Computed values

Calculations on an O atom (bonded to 1 In and 2 Ga; 3.87 Å from the defect) at interstitial H (charge -1; as a hydroxyl; nearest metals Ga at 2.5 Å, Zn at 2.7 Å, In at 3.0 Å, In at 3.2 Å and Zn at 3.6 Å) in a-InGaZnO4 with r2SCAN (remark: not checked against measurements; a learned potential made the glass; metals trap two of the electrons, and in HSE06 such forms are almost never as stable as charge +1; includes a lasting rearrangement of the glass; without the cell's charged background, about 0.2 eV higher per unit of positive charge; with the core hole its sign may differ) yield an initial-state O 1s binding-energy shift (relative to its element's mean in the defect-free film) of 0.41 eV and an initial-state O 1s binding-energy shift (relative to the same atom without the defect) of -0.04 eV.